Calculated properties

1. the reaction COOH* → COH* + O* on Ir(100): optB88-vdW//rev-vdW-DF2 (remark: the same calculation in rev-vdW-DF2 missed its lab check) activation barrier from the adsorbed reactant 0.84 eV
2. bond scission of adsorbed CH₃ that gives CH₂* and H* on rhodium (100): optB88-vdW//rev-vdW-DF2 (remark: the same calculation in rev-vdW-DF2 missed its lab check) activation barrier from the adsorbed reactant 0.37 eV
3. HCOOH* → COOH* + H* on Ru(101̄5) precovered with 8.9 CO/nm², supercell area of 1.35 nm²: r²SCAN+rVV10//rev-vdW-DF2 (remark: the same calculation in rev-vdW-DF2 missed its lab check on clean surfaces' barriers; the layer rearranges into a higher form than its reference, and a lower one may exist; the barrier may be too high, as the path starts above the reactants' lowest state; the search may have missed a lower arrangement of the layer) activation barrier from the adsorbed reactant 0.50 eV, reverse activation barrier from the separately adsorbed products 0.59 eV
4. the reaction HCOOH* → CHOH* + O* on Mo(321) precovered with 3.6 N(CH3)2 per nm², 1.11 nm² cell: optB88-vdW//rev-vdW-DF2 (remark: the same calculation in rev-vdW-DF2 missed its lab check on clean surfaces' barriers) activation barrier from the adsorbed reactant 0.47 eV, energy of the transition state less that on the clean surface, both relative to the gas 0.31 eV